DFT results

| compound | symmetry | case | theory | remark | result |
|---|---|---|---|---|---|
| VNiSi | F-43m | - | DFT-LDA | - | N(E) within ~0.2 eV of EF 1.365 states/eV per atom; average band velocity magnitude at EF 1.528 10⁵ m/s; spin polarization near the Fermi level 68.04 %; max. atomic spin moment ms 0.626 Bohr magnetons |
| In2NSb | Cm | -2.4% uniaxial deformation along [100] | DFT-LDA | doubtful: the average over energy may be far from the value at the Fermi level itself, and can even change the other way | N(E) within ~0.2 eV of EF 0.186 states/eV per atom |
| tetragonal WSi2 | - | biaxially strained by -2.4% in the (001) plane | r2SCAN meta-GGA | - | N(E) within ~0.2 eV of EF 0.078 states/eV per atom |
| BC2As | Pmm2 | biaxially strained by +1% in the (100) plane | DFT (PBE) | - | N(E) within ~0.2 eV of EF 0.019 states/eV per atom |
| TiWO4 | Cmmm | -1.2% biaxial strain in the (001) plane | DFT (PBE) | - | N(E) within ~0.2 eV of EF 0.628 states/eV per atom; energy relative to the unstrained structure 4.056 meV/atom; average in-plane stress (tensile positive) -4.885 GPa |
| AuCu3Sn4 | C2/m | -0.75% biaxial strain in the (001) plane | DFT (PBE) | - | N(E) within ~0.2 eV of EF 0.310 states/eV per atom; energy relative to the unstrained structure 0.955 meV/atom; average in-plane stress (tensile positive) -0.989 GPa |
| CuInCo2 | Cm | lattice parameters set to Co2AgCu values | DFT (PBEsol) | - | N(E) within ~0.2 eV of EF 0.969 states/eV per atom; average band velocity magnitude at EF 2.420 10⁵ m/s; spin polarization near the Fermi level -57.06 %; max. atomic spin moment ms 1.389 Bohr magnetons |
| FeSrCO2 | P4/mmm | uniaxial strain ∥ [001]: +1.5%, transverse dimensions constant | RPBE | - | N(E) within ~0.2 eV of EF 0.355 states/eV per atom; spin polarization near the Fermi level -3.52 %; max. atomic spin moment ms 2.365 Bohr magnetons; energy relative to the unstrained structure 2.330 meV/atom; σ (uniaxial, tension positive) 4.338 GPa |